Within DFT (LDA), KNaGa<sub>3</sub> (I4/mmm, no. 139) is found to have a near-Fermi-level density of states (DOS, window half-width ≈ 0.4 eV) of 0.199 states/eV per atom, a polycrystalline shear modulus in the Voigt-Reuss-Hill approximation of 15.21 GPa, a Young's modulus (Voigt–Reuss–Hill average) of 39.40 GPa, a C<sub>11</sub> of 90.85 GPa, a C<sub>12</sub> of 16.10 GPa and a C<sub>13</sub> of 9.66 GPa.
IrNi<sub>3</sub>Ge<sub>2</sub>Si<sub>2</sub> (Pm, no. 6) was studied in DFT (LDA), where its near-Fermi-level density of states (DOS, window half-width ≈ 0.4 eV) equals 0.325 states/eV per atom.
Within RPBE, InFeO3 (P63/mmc) is found to have a near-Fermi-level density of states (DOS, window half-width ≈ 0.4 eV) of 0.322 states/eV per atom, a near-E<sub>F</sub> spin polarization of 8.76 % and a largest atomic spin magnetic moment of 3.932 Bohr magnetons.
Within DFT-r2SCAN, N substituting for C (next to 1 Nb and 3 Si) in NbSiC2 (P63mc) (1 in 16) is found to have a near-Fermi-level density of states (DOS, window half-width ≈ 0.4 eV) of 0.419 states/eV per atom.